First-principles data

r2SCAN+rVV10 with HSE06 band edges run on Pnma GeS(001) on Pna21 MgSiN2(010) finished: valence offset (film less substrate) = 1.66 eV, conduction offset (film less substrate) = -2.24 eV
r2SCAN+rVV10 run on cubic ZrB12 (100) deposited on cubic AlP (110) (remark: this method failed a lab check: work of separation) finished: work of separation = 1.54 J/m²